First-principles data

| compound | symmetry | case | method | volume [Å³/atom] |
|---|---|---|---|---|
| Pb2CdSnTe4 | Cccm | uniaxial strain ε = +0.8% along [100] | PET-OMat-S (machine-learned potential) | 33.2 |